KTaO₃/BaTiO₃ interface, coherently strained to (001)-oriented SrTiO₃ | a dielectric-dependent hybrid+SOC | hole barrier from the first layer into the second: -0.541 eV | calculated first layer's gap: 3.854 eV | calculated second layer's gap: 3.203 eV
Ga(010)/monolayer ZrSe₂ contact | r2SCAN+rVV10 with HSE06 band edges (remark: this method failed a lab check: a barrier's change between two contacts, against spectra) | electron barrier: 0.257 eV | hole barrier: 0.785 eV
cubic LaAlO₃(110) (distorted by relaxation) deposited on graphene | r2SCAN+rVV10 (remark: this method missed its lab check) | electronic permittivity of the film along the normal: 4.47
Cu2Sb on AlGaN2(0001) | r2SCAN with HSE06 band edges (remark: this method failed its lab check) | electron barrier: 1.68 eV | hole barrier: 2.50 eV
α-FeSi₂/Si(111) Schottky junction, with Mg segregated at the interface | r²SCAN | interface energy: 1.25 J/m²
α-CaF₂(111) deposited on fcc Ni(111) | r2SCAN+rVV10 (remark: this method missed its lab check) | static permittivity of the film along the normal: 6.91
delafossite PtCoO₂(112̄0) deposited on hexagonal BaAgP(101̄0) | r2SCAN+rVV10 (remark: this method failed a lab check: work of separation) | work of separation: 1.11 J/m²
Fm-3m NdSb(100) on P4/nmm BaHI(001) | r2SCAN+rVV10 | shortest distance across: 3.22 Å | interface dipole: -0.10 eV